DFT results

Calculations on a molecule of N₂ occupying an interstice of an amorphous InGaZnO₄ network quenched at 270 kelvin per picosecond (site next to a void, relaxing at q = 0 to an N₂ molecule with one N–Zn bond of 2.41 Å and no metal bond on the other N, Fermi level at the CBM, referenced to gas-phase N₂) with HISS (remark: a learned potential made the glass; not checked against measurements; without dispersion; one site in one model; includes a lasting rearrangement of the glass) yield a formation energy (charge 0) of 1.31 eV.
With HSE06 ΔSCF on r²SCAN+rVV10 geometries, we obtain for a surface Hf atom (bonded to 4 O, and to 2 F of the adsorbate; 0.8 Å below the adsorbate-free surface's top heavy atom) beside reacted WF6 (split into F5OW (with O from the slab, on Hf) and F (on Hf)) on pristine monoclinic HfO₂(001) (at a coverage of 0.95/nm²) (remark: its lab check passed, but had no case like this; the surface is metastable, as it has a lower form; its calibration, in a metal, may not carry over; other products may be lower; less sure for a transition metal in a compound) a core-level Hf 4f7/2 binding energy (from the vacuum level of the adsorbate-free surface, calibrated to one measured line) of 22.39 eV.
Calculations on the etch step (*Si)SiF3 + HCl(g) → *SiH + SiClF3(g) (HCl breaking the last Si-Si back bond; once the site has reacted with 2 F2) on Si(100)-(2×1):F with one F per dimer atom (1.18 nm² surface cell) with RPBE//r²SCAN+rVV10 (remark: not checked against measurements) yield an adsorption energy before reaction (negative if bound) of 0.13 eV.
Calculations on an isolated pair of neutral C and Rb atoms (lowest electronic state found, head-on collision, by centre-of-mass energy) with scalar-relativistic MP2 (remark: not checked against measurements) yield a distance of closest approach (at 1 eV) of 1.844 Å, a distance of closest approach (at 3 eV) of 1.633 Å, a distance of closest approach (at 10 eV) of 1.334 Å, a distance of closest approach (at 30 eV) of 1.086 Å, a distance of closest approach (at 100 eV) of 0.833 Å and a distance of closest approach (at 300 eV) of 0.599 Å.
Calculations on the reaction N-H* + PCl3 → N-PCl2* + HCl on amorphous Si2N2O with 1.7 NH2, 3.4 OH and 3.4 NH per nm² (1.18 nm² cell) with ωB97M-V//r²SCAN+rVV10 (remark: not checked against measurements; its edge-sharing tetrahedra may be unusually reactive; one patch of a glass that a learned potential made; the adsorbed by-product has given its proton to another atom; the slab has a lower form) yield a reaction energy (from the separated reactants to the adsorbed products) of -0.93 eV and a desorption energy of the gaseous product of 0.62 eV.
With ωB97M-V//PBE0-D3(BJ), we obtain for the gas-phase reaction PMe2 → PMe + Me a bond dissociation enthalpy at 298 K of 291.8 kJ/mol, a Gibbs energy of reaction at 298 K and 1 bar of 248 kJ/mol, a Gibbs energy of reaction at 500 K and 1 bar of 219 kJ/mol and a Gibbs energy of reaction at 700 K and 1 bar of 189 kJ/mol.
With r²SCAN+rVV10, we obtain for a C atom (bonded to 2 H, C and Si) of gaseous trichloro(propyl)silane (Si(nPr)Cl3) (free molecule) a bond length C-H of 1.10 Å, a bond length C-C of 1.53 Å and a bond length C-Si of 1.85 Å.
With r²SCAN, we obtain for SrAu2Ga2 (space group P4/nmm) (r2SCAN structure) a mean Fermi velocity of 7.63 ×10⁵ m/s.